Calculations on Ba3SrAu2O4Cl2 in Cm with PBEsol yield a minimum optical phonon frequency ω_min at the Γ point (imaginary modes negative) of 40.49 1/cm, a mean high-frequency relative permittivity of 3.818 and a mean long-wavelength refractive index of 1.954.

With rev-vdW-DF2, we obtain for ordered LaP0.25As0.25Sb0.5 in P2/m, monoclinic (ε_[001] = +1%, uniaxial) a DOS within ~0.2 eV of EF of 0.142 states/eV per atom.